Simulation summary

1. NiSbAs (0 0 1) surface (space group Pbca, No. 61): RPBE (remark: on (001), nearest to Ni) barrier to splitting gaseous H2 in RPBE 1.21 eV, transition-state energy for splitting H2 in RPBE 1.21 eV, energy of H2's fragments side by side in RPBE 1.20 eV
2. Mo3Se2Br2 (space group P-1, No. 2): r2SCAN+rVV10 volume 23 Å³/atom
3. Cd2(PO4)(OH) (space group Cc): r2SCAN+rVV10 density 5.16 g/cm³, energy above competing phases 30 meV/atom, cohesive energy 4.36 eV/atom
4. Co2NiCu (space group R-3m): DFT-r2SCAN (remark: the magnetic order is undecided) net magnetic moment 0.0 μB/atom